Calculated properties

When monoclinic NiP2 (+1.5% biaxial strain in the (010) plane) is calculated with GGA-PBEsol, the energy relative to the unstrained cell is 5.129 meV/atom and the mean in-plane stress, positive in tension is 3.869 GPa.